| Formula | Space group | System | Functional | Ionisation potential at the HSE06 level [eV] | HSE06 electron affinity [eV] |
|---|---|---|---|---|---|
| CaHfN₂ (10-14) | R-3m | against: water | HSE06, with the vacuum from r2SCAN | 3.81 | 2.36 |
| AlMgN₃Zn₂ (001) | P2/m | against: water | HSE06, with the vacuum from r2SCAN | 4.06 | 2.28 |